r2SCAN+SOC run on MgZnO2 (Pmc2_1, no. 26), hole transport finished: thermopower at 900 K for a doping level of 1e+18 cm⁻³ = 860 μV K⁻¹, thermopower at 900 K for a doping level of 1e+19 cm⁻³ = 662 μV K⁻¹, thermopower at 900 K for a doping level of 1e+20 cm⁻³ = 464 μV K⁻¹, thermopower at 900 K for a doping level of 1e+21 cm⁻³ = 270 μV K⁻¹